| formula | system | method | remark | energy difference ΔE from the AbbA BccB stacking order [meV per unit cell] | vdW gap d_vdW (atomic plane to atomic plane) [angstrom] |
|---|---|---|---|---|---|
| parallel bilayer of InSe in AbbA AbbA stacking | biaxial strain ε = -4%, site order: bottom to top, uppercase = anion | LDA | not checked against measurements | 63.48 | 3.684 |